DFT results

DFT (r2SCAN) predicts that InSi3N5 [Imm2] has an enthalpy of formation of -0.85 eV/atom.
DFT (r2SCAN) gives Ba2O(O2) [C2/m] an enthalpy of formation of -2.35 eV/atom.
r2SCAN+rVV10 gives ordered Mg0.8Hg0.2O [P6_3/mmc] an enthalpy of formation of -2.49 eV/atom.
DFT (r2SCAN) gives Na3Os5Pb2 [P2/m] an enthalpy of formation of -0.03 eV/atom.
r2SCAN+rVV10 predicts that GeV2S7 [P-1] has an enthalpy of formation of -0.62 eV/atom.
r2SCAN+rVV10 predicts that LiMg2BiTe [R3m] has an enthalpy of formation of -0.70 eV/atom.
DFT (r2SCAN) gives MgIn2Ga [Cmcm] an enthalpy of formation of -0.02 eV/atom.
r2SCAN+rVV10 gives Y2RuO5(O2) [Pmc2_1] an enthalpy of formation of -2.25 eV/atom.
DFT (r2SCAN) predicts that TiBN2 [Pca21] has an enthalpy of formation of -1.55 eV/atom.
r2SCAN+rVV10 gives CuCdSi3As5 [Pna21] an enthalpy of formation of -0.12 eV/atom.
DFT (r2SCAN) gives Ni2Pd3Cu2Au [P-4m2] an enthalpy of formation of -0.03 eV/atom.
DFT (r2SCAN) predicts that Cr2Ge [Pmmn] has an enthalpy of formation of -0.01 eV/atom.